Calculated properties

formula & symmetry & case & functional & remark & isotropic ¹¹B hyperfine coupling a [MHz] & axial ¹¹B hyperfine coupling b (A∥ = a + 2b) [MHz] \\
\hline
BN & F-43m & Mg on B's site, charge 0, spin 1/2, about C3v symmetry, nucleus: B with 4 N at 1.50 to 1.59 Å, 3.23 Å from the atom with the most spin, mean of 6 alike & r2SCAN on HSE06 geometries & in a test radical the isotropic part was over 25% off the all-electron value & -2.28 & 0.28 \\